- 16-formula-unit anatase TiO2 supercell with 1 Si substituted for Ti, space group P-4m2, zero stress: r²SCAN+rVV10 (remark: not checked against measurements) mean bond length of Ti 1.942 Å, shortest bond of Ti 1.911 Å, effective coordination number of Ti 5.9, largest displacement of Ti from its ideal site 0.08 Å, mean bond length of Si 1.807 Å, shortest bond of Si 1.771 Å